amorphous indium gallium zinc oxide with an atomic ratio of In:Ga:Zn = 3:1:2, O atom (bonded to 3 In and 1 Zn; 3.67 Å from the defect) at interstitial H (charge +1; as a hydroxyl; nearest metals In at 2.4 Å, In at 2.4 Å, Ga at 2.4 Å, Zn at 2.6 Å and Zn at 3.2 Å)
functional: LAK on r2SCAN geometries
remark: such values missed their lab check; a learned potential made the glass
oxygen-17 quadrupolar coupling C_Q: -1.99 MHz

hexagonal Ru (ruthenium metal) in #194, pair of substitutional Al and S atoms on the Ru sublattice, 96-site supercell, 3.08 Å apart, on lattice sites 2.65 Å apart, sharing 2 host neighbours
functional: PBEsol on rescaled r2SCAN geometries
remark: the same calculation in r2SCAN missed its lab check on indium's pairs in Cu and Ag; the interaction reaches far, so further shells and periodic images may matter
binding energy of the complex (positive if association is favoured): 0.332 eV